DFT results

Compound, Symmetry, System, Method, Remark, Result
Ba2RuFeO6, "Fm-3m, No. 225", uniaxial [111] strain of +1.5%, v2-sregTM, -, net moment 0.8 μB per atom
Hf2Al2C3, C2/m, -, DFT-PBEsol, -, volume 12 Å³ per atom
LiCaH3, "Pm-3m, No. 221", -, PBEsol+D3(BJ), -, bulk modulus 56 GPa
Ti2Cu7, C2/m, -, DFT-PBEsol, -, density 7.972 g/cm³; mean distance to the nearest neighbour 2.413 Å; lattice constant a 4.589 Å; lattice constant b 8.159 Å; lattice constant c 6.315 Å; β of the conventional cell 107.8 °
PtSeS, "Pm, No. 6", "Pm ordering, 46% unlike pairs", rev-vdW-DF2, -, energy of formation -0.4 eV per atom
Ni7Pd2, "P-31m, No. 162", -, PBEsol+SOC, -, "density of states within about 0.2 eV of the Fermi level 1.677 states/eV per atom; largest spin moment on one atom 0.687 μB; largest orbital moment on one atom, in size 0.056 μB"
Na2ScCrSe4, "P2/m, No. 10", uud state, v2-sregTM, -, largest spin moment on one atom 2.923 μB
LiBi, R-3m, -, SevenNet-l3i5 (machine-learned potential), -, energy relative to the P4/mmm structure 13.72 meV/atom
PbCdF4, P4/mmm, -, DFT-PBEsol, -, calculated band gap 2.9 eV
aluminium tetraoxycarbide, "Cmc21, No. 36", (001) plane strained biaxially by -1%, LAK, -, "energy relative to the unstrained cell 2.153 meV/atom; mean in-plane stress, positive in tension -2.713 GPa"
Rh5Cu2, "Immm, No. 71", lattice fixed to that of Co5Cu2, HSEsol, -, density of states within about 0.2 eV of the Fermi level 0.673 states/eV per atom
CrPt6Au, "P4/mmm, No. 123", antiferromagnetic order between adjacent (100) planes, DFT-PBEsol, -, density of states within about 0.4 eV of the Fermi level 1.077 states/eV per atom; largest spin moment on one atom 2.305 μB
Cd3Zn3SeTe5, "P3m1, No. 156", -, PET-MAD-S 1.6 (machine-learned potential), -, shear modulus (Hill average) 17.58 GPa; Young's modulus (Hill average) 46.38 GPa; elastic constant C11 65.39 GPa; elastic constant C12 30.92 GPa; elastic constant C13 26.97 GPa; elastic constant C33 85.98 GPa
SrMgPd2Zn, I-4m2, -, PET-MAD-S 1.6 (machine-learned potential), -, volume 21 Å³ per atom
CsRbWO4, "I-4, No. 82", -, PBEsol+SOC, -, calculated band gap 4.3 eV
Cs2SnCl3Br, "I4mm, No. 107", -, G0W0+BSE, -, refractive index at 589 nm with excitons 1.997
Co5Al4, "I4/mmm, No. 139", -, PET-OMat-S (machine-learned potential), -, volume 12 Å³ per atom
C12H12Br12, "P-1, No. 2", -, DFT (LDA), -, calculated smallest direct gap 2.887 eV
CsNa2SbSe4, "I-42m, No. 121", uniaxial [100] strain of +1.6%, mBEEF, -, mean electron mass 1.09 electron masses
HfRuGa2, "Cmcm, No. 63", -, DFT-HSE06, -, energy of formation -0.5 eV per atom
BaFe2As4O14, "C2/c, No. 15", -, MACE-MPA-0 (machine-learned potential), not the ground state, bulk modulus 38 GPa
Ta3Mo5, "P4/mmm, No. 123", -, LDA+SOC, -, density of states within about 0.2 eV of the Fermi level 0.473 states/eV per atom
TaMoIr6, P-6m2, -, MACE-MPA-0 (machine-learned potential), -, shear modulus (Hill average) 186.9 GPa; Young's modulus (Hill average) 480.2 GPa; elastic constant C11 660.9 GPa; elastic constant C12 249.9 GPa; elastic constant C13 228.6 GPa; elastic constant C33 611.9 GPa
zirconium pentatelluride, "Cmcm, No. 63", "[001], [010] shear strain component = +1.5%", MACE-MPA-0+D3(BJ) (machine-learned potential), -, energy relative to the unstrained cell 0.049 meV/atom; shear stress 0.035 GPa